DFT results

At the r2SCAN+rVV10 level, LiTl₂SnBr₆ [P2₁/c] shows an average net Bader charge per Li atom of 0.91 e, an average net Bader charge per Tl atom of 0.72 e, an average net Bader charge per Sn atom of 1.45 e and an average net Bader charge per Br atom of -0.63 e. At the DFT-r2SCAN level, Sr₇Zr(BO₃)₆ [R-3] shows an average net Bader charge per Sr atom of 1.66 e, an average net Bader charge per Zr atom of 2.70 e, an average net Bader charge per B atom of 2.39 e and an average net Bader charge per O atom of -1.59 e.